1. Sn3SiGe4 in P-43m: r²SCAN+SOC (remark: doubtful: it includes the strain energy of another functional's geometry) energy of mixing from SiGe and SnGe in the F-43m structure 32.88 meV/atom